* rock-salt zirconium(IV) carbide (Fm-3m), (110)-oriented surface, slab thickness = 8.3 Å: PBE work function 3.51 eV; vs experiment: ZrC (Fm-3m): work function = 3.94 eV (thermionic emission)
* CoAuSb4 (P2/m), (110)-oriented surface, slab thickness = 6.3 Å: PBE work function 4.37 eV
* O3-NaCoO2 (R-3m), (11-20) surface, 8.7 Å film: PBEsol work function 3.28 eV
* Co3Ga (P63/mmc), (0001)-oriented surface, slab thickness = 8.1 Å: PBEsol work function 4.93 eV
* CoAl4 (I4/m), (001)-oriented surface, slab thickness = 7.5 Å: PBEsol work function 4.15 eV
* orthorhombic copper germanium selenide, (100)-oriented surface, slab thickness = 8.1 Å: PBE work function 5.04 eV
* TaSnS4 (P2/m), 2D slab, thickness of 3 layers: PBE+D3(BJ) work function 5.54 eV
* MoSnSi (P3212), (0001) surface, 11.7 Å film: PBEsol work function 4.29 eV
* TaW2Mo (Cmm2), (010)-oriented surface, slab thickness = 6.8 Å: r2SCAN work function 4.83 eV
* hcp elemental iron, (0001)-oriented surface, slab thickness = 3.8 Å: PBEsol (remark: doubtful) work function 5.16 eV; vs experiment: Fe (Im-3m): work function = 4.5 eV (approximate value)
* W2MoGeSi5 (Cm), (010) surface, 6.8 Å film: PBEsol work function 4.38 eV
* germanium antimonide (GeSb) (Fm-3m), (001)-oriented surface, slab thickness = 5.7 Å: optB88-vdW work function 4.72 eV